[DFT-r2SCAN] CaLaCo2Ni6B2 in Cmmm: calculated density = 7.28 g cm⁻³, energy relative to competing phases = 53 meV atom⁻¹, cohesive energy = 4.92 eV per atom, DOS at the Fermi level = 0.43 per eV per atom